Simulation summary

polar orthorhombic (Pca21) Hf0.5Zr0.5O2 with N on 3.12% of the anion sites and compensating vacancies on 1.56% of the O sites, clamped to the polar phase's (001) plane at 0% biaxial strain, in its own lowest orientation, one quasi-random Hf16Zr16O61N2 cell
functional: r²SCAN+rVV10
Q_Bader(Hf), mean: 2.72 e
Q_Bader(Zr), mean: 2.67 e
Q_Bader(O), mean: -1.36 e
Q_Bader(N), mean: -1.71 e

amorphous Ga-Zn-O with Ga:Zn = 5:1, Ga atom (bonded to 4 O; 3.37 Å from the defect) at interstitial H (charge -1; as H on metal; nearest metals Ga at 1.6 Å, Zn at 2.2 Å, Zn at 2.8 Å, Ga at 2.9 Å and Ga at 3.0 Å)
functional: r2SCAN meta-GGA
remark: not checked against measurements; a learned potential made the glass; usually not the lowest form at this charge; without the cell's charged background, about 0.2 eV higher per unit of positive charge; with the core hole its sign may differ
initial-state Ga 1s core-level binding energy shift relative to the Ga average in the defect-free film: 0.15 eV
initial-state Ga 1s core-level shift (CLS) from the same atom's binding energy in the pristine structure: 0.17 eV

polar Pca2₁ phase of ZrO2 with 6.25 cat.% Sr and compensating vacancies on 3.12% of O sites, (001) layer under equibiaxial strain of +2%, one Zr30Sr2O62 special quasi-random cell, domain-wall-free switching through Pbcm with oxygen displaced across the cation layers
functional: HSE06 on r²SCAN+rVV10 geometries
computed E_gap (at the transition state): 4.75 eV

rearranged form of amorphous HfO2 with F, then modified (added HF: 0.8 per nm²), recoil ejection of OH from the surface, outward momentum normal to the surface imparted to the entire OH moiety, attached via 2 O–Hf bonds with its O lying 2.52 Å beneath the topmost atom, 1.19 nm² simulation cell, 0 K
functional: HSE06 on r²SCAN geometries
remark: not checked against measurements; a learned potential made the glass
energy to remove a neutral OH fragment to infinity without any relaxation: 6.40 eV

polar orthorhombic (Pca21) HfO2 with Gd on 6.25% of the cation sites and compensating vacancies on 1.56% of the O sites, clamped to the polar phase's (111) plane at 0% biaxial strain, in its own lowest orientation, one quasi-random Hf30Gd2O63 cell
functional: r²SCAN+rVV10
Gd effective coordination number: 6.4
d_mean(Gd), bond length: 2.291 Å
Hf effective coordination number: 6.7
d_mean(Hf), bond length: 2.129 Å
O effective coordination number: 3.4
d_mean(O), bond length: 2.134 Å

O vacancy near the interface of SiO2 on relaxed Si0.25Ge0.75(001), 0.1 Å into the Si0.25Ge0.75 from interface 1, total charge +1, reaction: Si-H-Si → Si-Si + H on a nearby anion
functional: HISS
remark: one path at one site in one model; not checked against measurements
activation energy of the forward reaction: 2.15 eV

In-Ga-Zn oxide (amorphous, 1:2:1 metal atomic ratio), O atom (bonded to 2 Ga and 1 Zn; 3.37 Å from the defect) at an O vacancy holding one H (charge -1; as H on metal; the missing O was bonded to 2 Ga and 1 Zn; nearest metals Ga at 1.4 Å, Ga at 2.1 Å, Zn at 2.6 Å, Ga at 2.9 Å and Ga at 3.1 Å)
functional: HSE06 on r²SCAN geometries
remark: such values missed their lab check; a learned potential made the glass; it may ionize in a larger cell; metals trap two of the electrons, and in HSE06 such forms are almost never as stable as charge +1
electric quadrupole coupling constant C_Q of the O-17 nucleus: 5.75 MHz

C [Fd-3m], Si on C's site next to a vacancy of C, charge -1, spin 1/2, about C2h symmetry, nucleus: Si with 6 C at 1.95 to 1.98 Å, part of the defect, 1.98 Å from the atom with the most spin
functional: HSE06 hybrid DFT
remark: the isotropic part lacks core polarization
isotropic part of the ²⁹Si hyperfine tensor: 86.8 MHz
²⁹Si dipolar hyperfine coupling T (A∥ = a_iso + 2T): -2.99 MHz

amorphous In-Zn-O with In:Zn = 1:3, In atom (bonded to 4 O; 2.50 Å from the defect) at interstitial H (charge -1; as H on metal; nearest metals Zn at 1.7 Å, In at 1.9 Å, Zn at 2.2 Å, In at 2.5 Å and Zn at 2.9 Å)
functional: HSE06 on r²SCAN geometries
remark: such values missed their lab check, which had only other elements; a learned potential made the glass; usually not the lowest form at this charge
¹¹⁵In quadrupolar coupling constant C_Q: 290 MHz

Cl elimination from adsorbed SiCl4 to adsorbed SiCl3 on Si-terminated RhSi(011) (MnP-type, lattice axes b < a < c) carrying 20.2 Rh/nm², 1.58 nm² of surface per periodic cell
functional: r²SCAN+rVV10//rev-vdW-DF2
remark: the same calculation in rev-vdW-DF2 missed its lab check on clean surfaces' barriers; the saddle is mainly another motion than the bond's breaking; it binds differently on the clean surface
ΔEa,app (covered − clean), with gas-phase reference states: -1.43 eV

Sn-O bond-breaking reaction in wet etching of Sn silicate by aqueous HF (cluster model SnF3-OSi(OH)3), 3 extra explicit H2O, [etchant] = 1 M, incoming ligand coordinates to the metal first
functional: LC-ωPBE-D3(BJ)/SMD//B3LYP-D4
remark: this method missed its lab check; the change with temperature is unreliable; the metal has fewer neighbors than in many solids, so may react far more easily than its film; the metal may hold too few waters; ωB97M-V's barriers on metals are below measured ones; forms with a further bridge, which can be much lower, were left out
log10 of the per-bond transition state theory rate in s⁻¹ at 80 °C in 1 M etchant: 4.0

non-crystalline Ga2O3, Ga atom (bonded to 4 O; 3.74 Å from the defect) at interstitial H (charge -1; as H on metal; nearest metals Ga at 1.5 Å, Ga at 2.4 Å, Ga at 3.1 Å, Ga at 3.2 Å and Ga at 3.3 Å)
functional: HSE06 on r²SCAN geometries
remark: such values missed their lab check; a learned potential made the glass; usually not the lowest form at this charge
⁷¹Ga NMR quadrupolar coupling parameter C_Q: 22.0 MHz